Calculated properties

ordered Hf₀.₅Zr₀.₅O₂ in No. 7, Au-on-Hf substitution, total magnetization (μB): 1 for q = -2, 0 for q = -3 by r²SCAN (remark: it has rearranged away from the named sites; this method missed its lab check) => E(2-/3-) - E_VBM 2.63 eV, E_CBM - E(2-/3-) 1.84 eV
interstitial Y atom in phosphosilicate glass with P/Si ratio 1/8, most stable site in each amorphous cell, cell-averaged by DD-PBE0 on r²SCAN geometries (remark: not checked against measurements; the glass is a bond-switching model) => E(3+/+) - E_VBM 4.29 eV, E(+/0) - E_VBM 7.26 eV
LiNbO3-type lithium metatantalate, Au-on-Li substitution by r²SCAN with HSE06 band edges (remark: spin-orbit coupling matters here, and is left out; less sure for a partly filled d or f shell; the host's gap is unsure) => E(2+/0) - E_VBM 2.25 eV, E_CBM - E(2+/0) 3.19 eV
zincblende boron nitride, B interstitial, total magnetization (μB): 0 for q = +3, 1 for q = +2 by HSE06 (remark: one charge is never the lowest (negative U)) => E(3+/2+) - E_VBM 3.01 eV, E_CBM - E(3+/2+) 2.78 eV
tetragonal strontium titanium oxide in No. 140, Ru-on-Ti substitution, total magnetization (μB): 2 for q = 0, 1 for q = -1 by DD-r²SCAN (remark: depends on the cell's size; may include a distortion of the host itself) => E(0/-) - E_VBM 2.58 eV, E_CBM - E(0/-) 1.17 eV
hexagonal gallium mononitride, H–P defect pair (Hᵢ–P_N), net magnetization 1 μB (q = 0), 0 μB (q = -1), metastable geometry for q = 0 by r²SCAN (remark: one charge is never the lowest (negative U); this method missed its lab check) => E(0/-) - E_VBM 1.24 eV, E_CBM - E(0/-) 1.12 eV
zircon (ZrSiO₄), Mo-on-Zr substitution by r²SCAN with HSE06 band edges (remark: less sure for a partly filled d or f shell; the host's gap may be too narrow) => E(2+/+) - E_VBM 1.97 eV, E_CBM - E(2+/+) 4.48 eV, E(+/0) - E_VBM 3.14 eV, E_CBM - E(+/0) 3.31 eV, E(0/-) - E_VBM 4.38 eV, E_CBM - E(0/-) 2.06 eV
diamond-cubic Ge in Fd-3m, In on Ge's site next to In on Ge's site, net spin 0 μB at charge 0 and 1 μB at charge -1 by DD-r²SCAN (remark: the pair isn't bound at some charges) => E(0/-) - E_VBM 0.22 eV, E_CBM - E(0/-) 0.48 eV
isolated Au adatom on an unsupported BiOCl monolayer by HSE06 (remark: the defect holds the carrier little better than the perfect sheet does; such values missed their lab check) => E(2+/+) - E_VBM -0.11 eV, E_CBM - E(2+/+) 3.88 eV, (+2/+1) transition level referenced to vacuum -8.28 eV
rutile SnO2 in P42/mnm, Ca on Sn's site, net spin 2 μB at charge +2 and 3 μB at charge +1, in a metastable form at charge +2 by HSE06 (remark: may be a broken-symmetry spin state; the spin is unsure; one charge would lose its carrier to a band) => E(2+/+) - E_VBM -0.01 eV, E_CBM - E(2+/+) 2.87 eV
theta-Al2O3 in C2/m, Si on Al's site next to Si on Al's site, in its lowest form at each charge by DD-r²SCAN (remark: its two charges lie on unlike sites or axes; not checked against measurements) => E(0/2-) - E_VBM 7.67 eV, dε(0/-2)/dP, referenced to the VBM 53 meV/GPa, pressure dependence of the (0/-2) level depth below E_C, d(E_C − E_T)/dP -8 meV/GPa
ordered Ga₀.₈₇₅Al₀.₁₂₅As in No. 216, Sn-on-As substitution, ordered alloy, 16e Wyckoff site, 4-fold Ga coordination, average bond length 2.46 Å by DD-RSH-CAM (remark: spin-orbit coupling matters here, and is left out; may be too deep; this method missed its lab check) => E(0/-) - E_VBM 0.50 eV, E_CBM - E(0/-) 1.21 eV
cubic yttrium(III) oxide, Sc-on-Y substitution, global-minimum configuration found for each charge state by r²SCAN (remark: not checked against measurements) => E(0/-) - E_VBM 4.63 eV, dε(0/-1)/dP, referenced to the VBM 21 meV/GPa, pressure dependence of the (0/-1) level depth below E_C, d(E_C − E_T)/dP 6 meV/GPa
monoclinic hafnium dioxide in No. 14, F–S defect pair (Fᵢ–S_O), global-minimum configuration found for each charge state by DD-r²SCAN (remark: not checked against measurements) => E(+/-) - E_VBM 3.13 eV, dε(+1/-1)/dP, referenced to the VBM -22 meV/GPa, pressure dependence of the (+1/-1) level depth below E_C, d(E_C − E_T)/dP 30 meV/GPa
ordered Mg₀.₅Zn₀.₅Se in No. 115, Sb-on-Zn substitution, chemically ordered alloy by G₀W₀@r²SCAN + r²SCAN+rVV10 relaxation energies (remark: the host's gap may be too narrow; not converged with the cell's size; not checked against measurements) => E(2+/+) - E_VBM 0.71 eV, E(+/0) - E_VBM 2.38 eV, E(0/-) - E_VBM 2.89 eV
ordered Ga₀.₇₅Al₀.₂₅P in No. 215, F-on-P substitution, chemically ordered alloy by HSE06 => E(2+/0) - E_VBM 1.00 eV, E_CBM - E(2+/0) 1.29 eV
isolated Ni atom dissolved in a-SiO₂ (OH:Si = 1:6), most stable site in each amorphous cell, cell-averaged by DD-PBE0 on r²SCAN geometries (remark: not checked against measurements; the glass is a bond-switching model) => E(2+/+) - E_VBM 5.16 eV, E(+/0) - E_VBM 6.21 eV, E(0/-) - E_VBM 8.49 eV
anatase titanium(IV) oxide, Pd-on-Ti substitution by HSE06 (remark: less sure for a partly filled d or f shell; the host's gap is unsure) => E(+/0) - E_VBM 0.78 eV, E_CBM - E(+/0) 2.89 eV, E(0/-) - E_VBM 2.44 eV, E_CBM - E(0/-) 1.23 eV, E(-/2-) - E_VBM 3.08 eV, E_CBM - E(-/2-) 0.60 eV
rhombohedral dibismuth tritelluride in No. 166, Zr-on-Bi substitution by DD-RSH-CAM + a hydrogenic model with r²SCAN's band mass (remark: spin-orbit coupling matters here, and is left out; less sure for a partly filled d or f shell; this method missed its lab check) => E(+/0) - E_VBM 0.70 eV, E_CBM - E(+/0) 0.00 eV
bixbyite indium sesquioxide in No. 206, N-on-O substitution, total magnetization (μB): 1 for q = +2, 0 for q = +1 by DD-r²SCAN (remark: one charge is never the lowest (negative U)) => E(2+/+) - E_VBM 2.07 eV, E_CBM - E(2+/+) 1.45 eV
rutile germanium oxide, interstitial Pd by G₀W₀@r²SCAN + r²SCAN relaxation energies (remark: a lower state may be missing; less sure for a partly filled d or f shell; the host's gap may be too narrow; not converged with the cell's size; not checked against measurements) => E(2+/+) - E_VBM 2.76 eV, E(+/0) - E_VBM 3.25 eV
CaF2 in Fm-3m, Au on Ca's site by DD-RSH-CAM (remark: spin-orbit coupling matters here, and is left out; less sure for a partly filled d or f shell; the host's gap may be too wide; this method missed its lab check) => E(3-/4-) - E_VBM 12.98 eV, E_CBM - E(3-/4-) 0.37 eV
rhombohedral molybdenum(IV) sulfide, Au-on-Mo substitution by DD-RSH-CAM (remark: spin-orbit coupling matters here, and is left out; less sure for a partly filled d or f shell) => E(0/-) - E_VBM 0.49 eV, E_CBM - E(0/-) 0.84 eV
ordered AlSb₀.₇₅As₀.₂₅ in No. 215, Ta-on-Al substitution, chemically ordered alloy by r²SCAN+rVV10 with HSE06 band edges (remark: spin-orbit coupling matters here, and is left out; less sure for a partly filled d or f shell; a charge may not be stable) => E(2+/+) - E_VBM 0.16 eV, E_CBM - E(2+/+) 1.26 eV
ordered In₀.₂₅Al₀.₇₅As in No. 215, Pd-on-In substitution, chemically ordered alloy by HSE06 (remark: less sure for a partly filled d or f shell; a charge may not be stable) => E(2-/3-) - E_VBM 2.11 eV, E_CBM - E(2-/3-) 0.04 eV
4H-carborundum, C–P defect pair (Cᵢ–P_C), C(h) site, total magnetization 0 μ_B (q = +3) and 1 μ_B (q = +2), metastable structure at q = +2 by r²SCAN (remark: it has rearranged away from the named sites; the pair isn't bound at some charges; this method missed its lab check) => E(3+/2+) - E_VBM 1.24 eV, E_CBM - E(3+/2+) 1.37 eV
F on Se's site in free-standing monolayer WSe2 (2H) under 2% biaxial tension by HSE06 (remark: the carrier is lower when delocalised; such values missed their lab check) => E(0/-) - E_VBM 2.02 eV, E_CBM - E(0/-) -0.23 eV, (0/-1) transition level referenced to vacuum -3.54 eV
zincblende zinc(II) sulfide in No. 216, interstitial As by HSE06 (remark: a lower state may be missing; the host's gap may be too narrow; this method missed its lab check) => E(+/0) - E_VBM 1.82 eV, E_CBM - E(+/0) 1.55 eV, E(0/-) - E_VBM 2.13 eV, E_CBM - E(0/-) 1.25 eV
β-Si3N4 in P63/m, C on Si's site next to Ge on Si's site, in its lowest form at each charge by DD-r²SCAN (remark: not checked against measurements) => E(-/2-) - E_VBM 4.90 eV, dε(-1/-2)/dP, referenced to the VBM 15 meV/GPa, pressure dependence of the (-1/-2) level depth below E_C, d(E_C − E_T)/dP 0 meV/GPa
Cu2O in Pn-3m, Si on O's site by r²SCAN with HSE06 band edges (remark: spin-orbit coupling matters here, and is left out; a charge may not be stable) => E(0/-) - E_VBM 1.55 eV, E_CBM - E(0/-) 0.48 eV
interstitial metal impurity, Sn, in hydrogenated amorphous Si with 10 at.% H, most stable site in each amorphous cell, cell-averaged by HSE06 on r²SCAN geometries (remark: not checked against measurements; a learned potential made the glass; a charge between them is left out, as it didn't stay on the guest) => E(2+/0) - E_VBM 0.43 eV
zinc-blende GaAs in F-43m, Se on As's site next to a vacancy of As, net spin 1 μB at charge +1 and 0 μB at charge 0 by DD-r²SCAN (remark: one charge is never the lowest (negative U)) => E(+/0) - E_VBM 0.40 eV, E_CBM - E(+/0) 0.95 eV